When CaGa2Se2S2 in Cccm, No. 66 is calculated with r2SCAN meta-GGA, the mean Bader charge (Ca) is 1.57 e, the mean Bader charge (Ga) is 1.20 e, the mean Bader charge (Se) is -0.95 e and the mean Bader charge (S) is -1.04 e.
We ran r2SCAN meta-GGA on HfTiSb in P4/nmm and found that its mean Bader charge (Hf) is 1.18 e, its mean Bader charge (Ti) is 0.74 e and its mean Bader charge (Sb) is -1.92 e.
When Sc2RuPtGa4 in Amm2 is calculated with r2SCAN meta-GGA, the mean Bader charge (Sc) is 1.61 e, the mean Bader charge (Ru) is -1.28 e, the mean Bader charge (Pt) is -1.68 e and the mean Bader charge (Ga) is -0.06 e.
We ran r2SCAN+rVV10 on Sn4OSe3 in Pmn21 and found that its mean Bader charge (Sn) is 0.98 e, its mean Bader charge (O) is -1.31 e and its mean Bader charge (Se) is -0.87 e.
When V2W3Mo3 in Immm, No. 71 is calculated with r2SCAN meta-GGA, the mean Bader charge (V) is 0.62 e, the mean Bader charge (W) is -0.29 e and the mean Bader charge (Mo) is -0.12 e.
When Pd2PtSn in F-43m is calculated with r2SCAN meta-GGA, the mean Bader charge (Pd) is -0.16 e, the mean Bader charge (Pt) is -0.64 e and the mean Bader charge (Sn) is 0.97 e.
We ran r2SCAN meta-GGA on HfZrNi4 in F-43m, No. 216 and found that its mean Bader charge (Hf) is 1.43 e, its mean Bader charge (Zr) is 1.46 e and its mean Bader charge (Ni) is -0.72 e.
We ran r2SCAN+rVV10 on AgTa2S4 in P3m1, No. 156 and found that its mean Bader charge (Ag) is 0.41 e, its mean Bader charge (Ta) is 1.75 e and its mean Bader charge (S) is -0.98 e.
We ran r2SCAN+rVV10 on RbNa2ScBr6 in R3, No. 146 and found that its mean Bader charge (Rb) is 0.85 e, its mean Bader charge (Na) is 0.88 e, its mean Bader charge (Sc) is 1.95 e and its mean Bader charge (Br) is -0.76 e.
When SrCa2Ag2 in I4/mmm, No. 139 is calculated with r2SCAN meta-GGA, the mean Bader charge (Sr) is 1.32 e, the mean Bader charge (Ca) is 1.17 e and the mean Bader charge (Ag) is -1.83 e.
We ran r2SCAN meta-GGA on Ti8C3P2N3 in P-3m1, No. 164 and found that its mean Bader charge (Ti) is 1.72 e, its mean Bader charge (C) is -1.86 e, its mean Bader charge (P) is -1.31 e and its mean Bader charge (N) is -1.84 e.
When BaMnGaF7 in C2/c, No. 15 is calculated with r2SCAN+U, the mean Bader charge (Ba) is 1.77 e, the mean Bader charge (Mn) is 1.67 e, the mean Bader charge (Ga) is 2.19 e and the mean Bader charge (F) is -0.80 e.
When YCo4Al8 in I4/mmm, No. 139 is calculated with r2SCAN meta-GGA, the mean Bader charge (Y) is 1.54 e, the mean Bader charge (Co) is -2.34 e and the mean Bader charge (Al) is 0.97 e.
We ran r2SCAN meta-GGA on YAl in Pm-3m and found that its mean Bader charge (Y) is 1.34 e and its mean Bader charge (Al) is -1.34 e.
When AgMgTe2 in Amm2, No. 38 is calculated with r2SCAN+rVV10, the mean Bader charge (Ag) is 0.12 e, the mean Bader charge (Mg) is 1.62 e and the mean Bader charge (Te) is -0.87 e.
We ran r2SCAN meta-GGA on CaRh6SiSb3 in P-6m2, No. 187 and found that its mean Bader charge (Ca) is 1.39 e, its mean Bader charge (Rh) is -0.48 e, its mean Bader charge (Si) is 0.81 e and its mean Bader charge (Sb) is 0.22 e.
We ran r2SCAN meta-GGA on Li2CdPb in F-43m, No. 216 and found that its mean Bader charge (Li) is 0.87 e, its mean Bader charge (Cd) is -0.45 e and its mean Bader charge (Pb) is -1.29 e.
We ran r2SCAN meta-GGA on LuBiRu2O7 in Imma, No. 74 and found that its mean Bader charge (Lu) is 2.25 e, its mean Bader charge (Bi) is 2.02 e, its mean Bader charge (Ru) is 1.88 e and its mean Bader charge (O) is -1.15 e.
We ran r2SCAN+U on scheelite-type UGeO4 and found that its mean Bader charge (U) is 2.74 e, its mean Bader charge (Ge) is 2.49 e and its mean Bader charge (O) is -1.31 e.
When Y8SbTe4Se3 in R-3m, No. 166 is calculated with r2SCAN+rVV10, the mean Bader charge (Y) is 1.65 e, the mean Bader charge (Sb) is -1.96 e, the mean Bader charge (Te) is -1.49 e and the mean Bader charge (Se) is -1.78 e.
When RaNb2F11 in Ibam, No. 72 is calculated with r2SCAN meta-GGA, the mean Bader charge (Ra) is 1.84 e, the mean Bader charge (Nb) is 2.98 e and the mean Bader charge (F) is -0.71 e.
We ran r2SCAN+rVV10 on PdVSe5 in Cmcm and found that its mean Bader charge (Pd) is 0.21 e, its mean Bader charge (V) is 1.42 e and its mean Bader charge (Se) is -0.33 e.
When SrAg3Mn4O12 in Im-3, No. 204 is calculated with r2SCAN+U, the mean Bader charge (Ag) is 1.20 e, the mean Bader charge (Sr) is 1.62 e, the mean Bader charge (Mn) is 1.90 e and the mean Bader charge (O) is -1.07 e.
We ran r2SCAN meta-GGA on BaNiPu2S4 in Cmcm, No. 63 and found that its mean Bader charge (Ba) is 1.45 e, its mean Bader charge (Ni) is 0.27 e, its mean Bader charge (Pu) is 1.70 e and its mean Bader charge (S) is -1.28 e.
We ran r2SCAN+rVV10 on BaMgGeS4 in Fdd2 and found that its mean Bader charge (Ba) is 1.54 e, its mean Bader charge (Mg) is 1.68 e, its mean Bader charge (Ge) is 1.44 e and its mean Bader charge (S) is -1.16 e.
We ran r2SCAN meta-GGA on OsP3O9 in P-1, No. 2 and found that its mean Bader charge (Os) is 1.79 e, its mean Bader charge (P) is 3.88 e and its mean Bader charge (O) is -1.49 e.
We ran r2SCAN+rVV10 on La3YTe6 in R-3, No. 148 and found that its mean Bader charge (La) is 1.74 e, its mean Bader charge (Y) is 1.84 e and its mean Bader charge (Te) is -1.18 e.
We ran r2SCAN meta-GGA on Ba2NiTe2F2 in P-4m2, No. 115 and found that its mean Bader charge (Ba) is 1.56 e, its mean Bader charge (Ni) is 0.08 e, its mean Bader charge (Te) is -0.74 e and its mean Bader charge (F) is -0.86 e.
We ran r2SCAN+rVV10 on Tl2MnUTe4 in P2/m, No. 10 and found that its mean Bader charge (Tl) is 0.47 e, its mean Bader charge (Mn) is 1.03 e, its mean Bader charge (U) is 1.71 e and its mean Bader charge (Te) is -0.92 e.
We ran r2SCAN meta-GGA on FeCo2Ge2 in Pmma, No. 51 and found that its mean Bader charge (Fe) is 0.31 e, its mean Bader charge (Co) is -0.15 e and its mean Bader charge (Ge) is 0.00 e.
We ran r2SCAN+U on Zn2CrV3O8 in R-3, No. 148 and found that its mean Bader charge (Zn) is 1.34 e, its mean Bader charge (Cr) is 1.85 e, its mean Bader charge (V) is 1.93 e and its mean Bader charge (O) is -1.29 e.
When Rb4Ce3TbS8 in R-3m, No. 166 is calculated with r2SCAN+rVV10, the mean Bader charge (Rb) is 0.80 e, the mean Bader charge (Ce) is 1.88 e, the mean Bader charge (Tb) is 1.97 e and the mean Bader charge (S) is -1.35 e.